Task: estimate the r2SCAN+rVV10 result for ScIrCl6 (space group C2).
Answer: calculated minimum vertical gap between the valence and conduction bands 2.45 eV and calculated E_gap with SO coupling 2.28 eV